{"compound": "rhombohedral Zr4SiCN4", "space_group": "R3m", "method": "r²SCAN", "formation enthalpy [eV/atom]": -1.58}
{"compound": "orthorhombic CsCdThPSe2", "space_group": "Cmcm", "method": "r2SCAN+rVV10", "formation enthalpy [eV/atom]": -1.38}
{"compound": "4H-aluminum nitride", "space_group": "P63mc", "method": "r²SCAN", "formation enthalpy [eV/atom]": -1.62, "experimental value": "AlN (wurtzite, P63mc): formation enthalpy -318.4 kJ/mol (300 K)"}
{"compound": "K4PdPtAs4", "space_group": "C2/m", "method": "r2SCAN+rVV10", "formation enthalpy [eV/atom]": -0.61}